Simulation summary

DFT (LDA) gives Cd4ZnS4Te (space group Imm2) a volume of 25 Å³ per atom.
optB86b-vdW gives AlNbO4 (space group I-4m2) a volume of 12 Å³ per atom.
MACE-MPA-0 (machine-learned potential) predicts that SrCaPt3Zn (space group R3m) ([1-100] axis strained uniaxially by +1.5%) has a volume of 20 Å³ per atom.
DFT-r2SCAN gives TiNi2 (space group Fd-3m) a volume of 12 Å³ per atom.
DFT-HSE06 predicts that CuHg2GaTe2S2 (space group C2) has a volume of 27 Å³ per atom.
SevenNet-0+D3(BJ) (machine-learned potential) predicts that BaZrP2O8 (space group P-3m1) has a volume of 15 Å³ per atom.
TPSSh predicts that Li3SbSe4 (space group I-42m) has a volume of 25 Å³ per atom.
DFT-PBEsol predicts that Zn4SeTe3 (space group Pmm2) has a volume of 26 Å³ per atom.